Simulation summary

1. P3W2 (P-6m2): vdW-DF DOS within ~0.2 eV of E_F 0.263 states/eV per atom